DFT results

When tetragonal NbZrSi (I4/mmm, tetragonal) is calculated with GGA-PBEsol, the calculated density is 6.65 g/cc, the energy above the lowest-energy combination of other phases is -32 meV per atom and the DOS at E<sub>F</sub> is 0.45 per eV per atom.
When orthorhombic FeUSi (Pnma, orthorhombic) is calculated with r²SCAN, the energy width of the hyperbolic regime is 0.00 eV, the chroma is 2, the color coordinate L* is 78, the a* is 1, the CIELAB b* is 1 and the minimum plasma frequency over polarization directions is 2.24 eV.